{"formula": "B–Te pair (neutral atoms, isolated)", "case": "lowest electronic state found, positive when Te carries the partial positive charge", "xc": "scalar-relativistic r2SCAN", "dipole moment at a separation of 0.15 Å [D]": 3.61, "dipole moment at a separation of 0.2 Å [D]": -1.54, "dipole moment at a separation of 0.25 Å [D]": -1.34, "dipole moment at a separation of 0.3 Å [D]": -1.63, "dipole moment at a separation of 0.35 Å [D]": -2.49, "dipole moment at a separation of 0.4 Å [D]": 4.05}
{"formula": "α-quartz SiO2(0001) surface with 9.7 geminal OH groups per nm²", "case": "etch step (*O)SiF3 + MeOH(g) → *OH + SiF3(OCH3)(g) (MeOH breaking the last Si-O back bond; once the site has reacted with 1 HF), 1.44 nm² surface cell", "xc": "r2SCAN+rVV10", "ZPE correction to Ea (adsorbed state → TS) [eV]": -0.14, "ΔZPE (separated reactants → TS) [eV]": -0.04, "change in zero-point energy upon adsorption, before reaction [eV]": 0.1, "ΔZPE of reaction (isolated reactants to isolated products) [eV]": 0.01}
{"formula": "0°-aligned MoSe2 bilayer undergoing interlayer slip from AbA-BcB to AbA-CaC stacking", "case": "with -4% biaxial strain applied, stacking notation starts at the bottom, capitals mark anions", "xc": "HSE06-D3(BJ) on r2SCAN+rVV10 geometries", "remark": "not checked against measurements", "change in the electrostatic potential rise from the vacuum below to the vacuum above [mV]": 66.3, "switchable 2D sheet polarization (half the size of the change in dipole per area normal to the plane) [pC/m]": 0.294}
{"formula": "amorphous InGaZnO4", "case": "O atom (bonded to 1 In, 1 Ga and 2 Zn; 3.91 Å from the defect) at interstitial H (charge -1; as a hydroxyl; nearest metals Ga at 2.2 Å, Zn at 2.3 Å, Ga at 2.7 Å, Ga at 2.7 Å and In at 3.0 Å)", "xc": "LAK on r2SCAN geometries", "remark": "such values missed their lab check; a learned potential made the glass; metals trap two of the electrons, and in HSE06 such forms are almost never as stable as charge +1", "¹⁷O quadrupole coupling constant (C_Q) [MHz]": -2.33}
{"formula": "gas-phase electron-impact dissociative ionization W(PH3) + e⁻ → W⁺ + PH3 + 2e⁻", "xc": "CCSD(T)//ωB97X-D3(BJ)", "remark": "not checked against measurements; a ground state's spin is unsure; the neutral has a lower form", "reaction threshold energy from thermochemistry at 0 K [eV]": 8.50}
{"formula": "Ta cluster with 5 atoms on W(110)", "case": "energetically best arrangement flat on the substrate", "xc": "r2SCAN+rVV10", "shortest Ta-Ta distance in the cluster [angstrom]": 2.75, "minimum distance to surface W atoms [angstrom]": 2.56, "sum of the Bader charges of the cluster atoms [e]": 1.07, "Σm_Hirshfeld over the cluster atoms (spin only) [Bohr magnetons]": 1.6, "adhesion energy relative to the free cluster frozen in its supported geometry (positive = bound) [eV]": 24.46}
{"formula": "isolated slab of 12 cation layers cleaved from bulk α-Al2O3 (corundum, R-3c) along the (10-10) plane", "case": "indices based on a 4.8 × 4.8 × 13.0 Å unit cell, -2% in-plane biaxial strain, no adsorbates", "xc": "r2SCAN+rVV10", "remark": "not checked against measurements", "mean metal–ligand bond distance ⟨d⟩ in metal layer 1 numbered from the surface and averaged over the two faces [angstrom]": 1.792, "mean metal–ligand bond distance ⟨d⟩ in metal layer 2 numbered from the surface and averaged over the two faces [angstrom]": 1.857, "mean metal–ligand bond distance ⟨d⟩ in metal layer 3 numbered from the surface and averaged over the two faces [angstrom]": 1.865, "mean metal–ligand bond distance ⟨d⟩ in metal layer 4 numbered from the surface and averaged over the two faces [angstrom]": 1.887, "mean metal–ligand bond distance ⟨d⟩ in metal layer 5 numbered from the surface and averaged over the two faces [angstrom]": 1.886, "mean metal–ligand bond distance ⟨d⟩ in metal layer 6 numbered from the surface and averaged over the two faces [angstrom]": 1.880}
{"formula": "silicon-rich amorphous SiN:H containing 13 at.% hydrogen (modeled as Si52N56H16)", "case": "reaction Si-H + H2O → Si-OH + H2 of one molecule with one Si-H bond, at one 1.49 Å bond picked as typical, with the attacked Si bonded to 1 H, 1 N and 2 Si, and the leaving H to 1 Si", "xc": "transition-state theory on r2SCAN+rVV10", "remark": "not checked against measurements; the glass is a bond-switching model; no tunnelling or back reaction", "log10 of the attempt frequency in s⁻¹ at 25 °C, including the zero-point energy factor": 13.3, "decadic logarithm of the rate coefficient in s⁻¹ for a molecule in the site neighbouring the bond at 400 °C": -4.6, "log10(r/s⁻¹) for the per-bond rate r at 400 °C and an equilibrium gas pressure of 1 bar": -6.7, "log10 of the attempt frequency in s⁻¹ at 400 °C, including the zero-point energy factor": 12.3, "decadic logarithm of the rate coefficient in s⁻¹ for a molecule in the site neighbouring the bond at 900 °C": 2.2, "log10(r/s⁻¹) for the per-bond rate r at 900 °C and an equilibrium gas pressure of 1 bar": -1.8}